Simulation summary

Q: What does HSE06 give for Cd1 Hg1 S3 Te2 Zn3 in Cm, No. 8?
A: The energy of mixing from Cd2Zn3S3Te2 and Hg2Zn3S3Te2 in the Cm structure is 0.710 meV/atom.